compound	symmetry	method	exfoliation energy by the RPA [meV/Å²]
Mg(BF4)2	P-3m1, No. 164	the RPA on parting layers (on PBE's orbitals, with vdW-DF-cx's spacing and relaxation)	13.7
Na2Hf(OH)6	R-3, No. 148	the RPA on parting layers (on PBEsol's orbitals, with r2SCAN+rVV10's spacing and relaxation)	19.6